1. Y4SbAsSe2 in P2/m, no. 10, W(Sb), on 1 of 4 sublattice sites: MS0 D(E) averaged from about 0.4 eV below to about 0.4 eV above E_F 0.451 states/eV per atom
2. NbMo3S8, V(Mo)^0 (site 3 of 3) in a sheet, 36 atoms/cell: PBEsol D(E) averaged from about 0.4 eV below to about 0.4 eV above E_F 0.398 states/eV per atom
3. La4Te2SeS in P2/m, no. 10, I(Se), on 1 of 4 sublattice sites: HSE06 (remark: doubtful: the average over energy may be far from the value at the Fermi level itself, and can even change the other way) D(E) averaged from about 0.4 eV below to about 0.4 eV above E_F 0.405 states/eV per atom
4. MoSn5 in I4/mcm, neutral Mo vacancy, 24-atom cell: HISS D(E) averaged from about 0.4 eV below to about 0.4 eV above E_F 0.372 states/eV per atom
5. Ta4Ru5Zn in P4/mmm, no. 123: optB88-vdW D(E) averaged from about 0.4 eV below to about 0.4 eV above E_F 0.870 states/eV per atom
6. Sr2Ca6Ir in Fm-3m, no. 225, Pd(Ir), on 1 of 4 sublattice sites: optB88-vdW D(E) averaged from about 0.4 eV below to about 0.4 eV above E_F 0.922 states/eV per atom
7. TaNb2Mo2Si10 in Fmmm, neutral Nb vacancy, 45-atom cell: r²SCAN D(E) averaged from about 0.4 eV below to about 0.4 eV above E_F 0.325 states/eV per atom
8. La4Ir3Cu in Pmm2, neutral Ir vacancy (site 1 of 3), 32-atom cell: r2SCAN+D3(BJ)-ATM D(E) averaged from about 0.4 eV below to about 0.4 eV above E_F 0.610 states/eV per atom
9. ZnIr2Sn2 in P-3m1, no. 164, C(i)^0, 30 atoms/cell: r2SCAN+SOC D(E) averaged from about 0.4 eV below to about 0.4 eV above E_F 0.291 states/eV per atom
10. MoMnFeAl in P4mm, no. 99: vdW-DF-cx D(E) averaged from about 0.4 eV below to about 0.4 eV above E_F 0.625 states/eV per atom
11. Rh2ZnIn5 in P42/m, no. 84, C(i)^0, 32 atoms/cell: HSE06 D(E) averaged from about 0.4 eV below to about 0.4 eV above E_F 0.224 states/eV per atom
12. Fe2Pt5Ni5 in C2/m, no. 12, V(Ni)^0 (next to 4 Ni and 8 Pt), 36 atoms/cell: SOGGA D(E) averaged from about 0.4 eV below to about 0.4 eV above E_F 1.206 states/eV per atom, electron spin polarization in an energy window around E_F -34.63 %, net spin magnetization integrated over the cell 32.44 μB, highest spin moment of any atom 3.029 μB